Computed values

ZrSn₂TeSSe₄ (Cm, monoclinic) was studied in r²SCAN+D3(BJ), where its density equals 5.508 g/cm^3, its mean nearest-neighbor separation equals 2.654 Å, its a equals 14.46 Å, its unit-cell parameter b equals 3.765 Å, its unit-cell parameter c equals 9.227 Å and its conventional unit cell angle β equals 105.2 degrees.